Q: What does HSE06 give for a lanthanum–hafnium defect pair (La_Zr–Hf_Zr) in monoclinic zirconium(IV) oxide (charge 0, spin 1/2, about C1 symmetry, nucleus: O with 3 Zr at 2.06 to 2.16 Å, 4.96 Å from the atom with the most spin) (remark: a lower, rearranged state exists)?
A: The ¹⁷O A-tensor eigenvalue of smallest magnitude is 0.39 MHz, the ¹⁷O A-tensor eigenvalue of intermediate magnitude is 0.50 MHz, the largest-magnitude principal value of the ¹⁷O hyperfine tensor is -6.84 MHz and the core-polarization contribution to the ¹⁷O isotropic hyperfine coupling constant is 1.91 MHz.